Calculated properties

Compound & Space group & Theory & Average C-site bond length (5 nearest neighbors) [Å] \\
\hline
monoclinic ordered Ta$_{0.5}$Nb$_{0.5}$C & No. 6 & DFT (r2SCAN) & 2.203 \\